First-principles data

| Crystal | Case | Functional | Remark | Energy relative to AbC AccA stacking [meV per unit cell] | Distance from the top atomic plane of the lower layer to the bottom atomic plane of the upper layer [Å] | Electrostatic potential difference (vacuum above minus vacuum below) [mV] |
|---|---|---|---|---|---|---|
| bilayer of GaSe-type Ga2SSe (Se-Ga-Ga-S from the bottom) on SnS2 with its upper layer shifted 7/12 of the cell's long diagonal from AbC CbbC stacking | bottom-to-top lettering, capital letters mark anions, one common strained lattice for all layers, AbC AccA registry at 1/3 | r2SCAN+rVV10 | not checked against measurements | 13.33 | 3.286 | -194.1 |